Calculated properties

r2SCAN run on CuMg7In8F40 (copper magnesium indium fluoride) (space group P-1) finished: K_0 = 86 GPa
r2SCAN run on ordered Cd0.2Zn0.8O (space group Cc), (010) face finished: surface energy = 1.02 J/m²
r²SCAN+rVV10 run on PtS (space group P42/m) finished: ΔH_f = -0.50 eV/atom [experiment: PtS (P42/mmc): formation enthalpy -20.18 kcal/mol (298 K)]
RPBE run on ZrBeB (space group P-6m2), (10-11) surface finished: E_ads(O) from RPBE = -2.709 eV
RPA on RPBE's orbitals, for r²SCAN's lowest face run on Ho3TlN (space group Pm-3m) finished: surface energy in the random phase approximation = 1.35 J/m²
r²SCAN+rVV10 run on Sc2Al (space group P63/mmc), (11-20) surface finished: work function = 3.80 eV
r2SCAN run on Y4PtCu3 intermetallic (space group Pmm2) finished: mean atomic volume = 21.7 Å^3/atom
r2SCAN run on Ho2FeAl8 intermetallic (space group P4/mmm) finished: mean atomic volume = 17.8 Å^3/atom
r2SCAN run on Co3CuAl4 intermetallic (space group P4/mmm), (104) face finished: surface energy = 1.98 J/m²
HSE06 run on AgSn11O24 (space group P2/m) finished: theoretical bandgap = 1.05 eV
r²SCAN+rVV10, against HSE06's band edges run on Ca2Bi10O17 (calcium bismuth oxide) (space group P1), arsenic in an interstitial position finished: donor ionization energy ΔE_D from the conduction band edge = 1.21 eV, acceptor level above the VBM = 2.27 eV, deepest defect transition level, from the nearer of the VBM and CBM = 1.60 eV
r2SCAN run on Ta5W intermetallic (space group C2/m) finished: K_0 = 216 GPa